DFT results

With PBEsol+D3, we obtain for the barium calcium bismuth fluoride BaCaBiF (P4/nmm) a calculated band gap of 0.91 eV. With rMS-RPBEl, we obtain for Pb3Be2S5 (R-3m) a calculated band gap of 0.00 eV.